At the r2SCAN level, the (10-1) Al3GaN4 surface [No. 8] shows a specific surface energy of 2.28 J m-2. At the r2SCAN level, the (010) Nb4Si5V2 surface [No. 72] shows a specific surface energy of 2.15 J m-2.